DFT results

Fe5 Pd7 (space group C2/m, No. 12) was studied in r²SCAN, where its net moment equals 1.48 μB per atom.
Within r2SCAN+rVV10, Ba2PrInSe5 (space group Cmc21) (remark: 4f moments left out) is found to have a net moment of 0.00 μB per atom.
sodium orthotitanate (space group P1̄, No. 2) was studied in r²SCAN, where its net moment equals 0.00 μB per atom.
Within r²SCAN, Ga2 N1 Ti6 (space group P4/mmm, No. 123) is found to have a net moment of 0.00 μB per atom.